Simulation summary

## Mn occupying Mo sites at the coincidence-lattice interface of tetragonal MoSi2(110) against Ta-terminated TaN(0001) (WC structure), 0.71 nm² of interface per solute atom, surface cell ratio 4:9, relative rotation 0.1°, residual TaN strain 2.8% / 2.5%
DFT-r2SCAN results
remark: not checked against measurements; an idealized interface, with no sites tried inside the TaN; the host has moments that may be an artifact; the conductor would break within itself first
bulk-to-free-surface segregation energy of a substitutional solute, bulk MoSi2 to MoSi2 fracture surface (negative ⇒ segregation favoured): -1.38 eV

## Al on the Si site at the tetragonal MoSi2(110)‖β-Si3N4(0001) coincidence interface, 0.53 nm² of interface per solute atom, surface cell ratio 3:1, relative rotation 29.9°, residual Si3N4 strain 3.1% / 2.8%
DFT-r2SCAN results
remark: not checked against measurements; an idealized interface, with no sites tried inside the Si3N4; the fracture surfaces are metastable; holds only for this coverage, as the guest rebuilds the face; includes a transfer of charge that parted faces wouldn't have
free-surface segregation energy E_seg^FS (solute on the Si3N4 fracture surface, referenced to a substitutional site in bulk MoSi2, negative if bound): -0.88 eV

## Al substituting for Si at the coincidence interface of tetragonal MoSi2(110) with N-terminated TiN(111), one solute atom per 0.71 nm², matched at 4:9 surface cells, rotated by 0.1°, TiN strained by 0.9% and 0.6%
DFT-r2SCAN results
remark: not checked against measurements; an idealized interface, with no sites tried inside the TiN; the fracture surfaces are metastable
free-surface segregation energy E_seg^FS (solute on the TiN fracture surface, referenced to a substitutional site in bulk MoSi2, negative if bound): -0.85 eV